| formula | space group | case | theory | remark | result |
|---|---|---|---|---|---|
| tetragonal MgLaInO4 | I4mm, no. 107 | in the MgLaYO4 lattice | r2SCAN | - | harmonic mean of the directional hole effective masses 1.734 m₀ |
| tetragonal ZnGeSe2 | P4mm, no. 99 | in the SnGeSe2 lattice | rVV10 | - | DOS near EF (about ±0.2 eV) 0.240 states/eV per atom; mean Fermi speed 5.515 10⁵ m/s |
| orthorhombic barium bromide | - | - | PBE | doubtful | harmonic mean of the directional hole effective masses 0.902 m₀ |
| trigonal NbMoSe3Te | P3m1, no. 156 | +0.8% equibiaxial strain in (0001) | PBE+D3(BJ) | - | (0001) out-of-plane strain -0.339 % |
| triclinic Si2As3PO14 | P1, no. 1 | +1% equibiaxial strain in (001) | RPBE | - | theoretical minimum direct energy gap 2.574 eV |
| tetragonal LiSc2Ga2 | P4/mbm, no. 127 | -1.2% equibiaxial strain in (100) | r2SCAN | - | V/N 19.0 Å3/atom |
| trigonal TaRuCN | P3m1, no. 156 | - | WC | doubtful: it includes the strain energy of another functional's geometry | E_f -0.28 eV per atom |
| wurtzite InN | P63mc | -1.5% biaxial strain in the (10-10) plane | PBE | - | lowest zone-center optical phonon frequency (negative if imaginary) 82.73 cm⁻¹ |
| tetragonal Fe4BiP | P4mm, no. 99 | - | PBE | - | E_f 0.14 eV per atom |
| KOsCa2O6 | Fm-3m | - | MACE-MPA-0 (machine-learned potential) | - | E_f -1.73 eV per atom |
| rhombohedral Zn2AsI | R-3m, no. 166 | - | WC | doubtful: it includes the strain energy of another functional's geometry | E_f -0.17 eV per atom |
| Ag4OI2 | I4/mmm | on the lattice of Na4OI2 | PBEsol | - | lowest zone-center optical phonon frequency (negative if imaginary) -38.15 cm⁻¹ |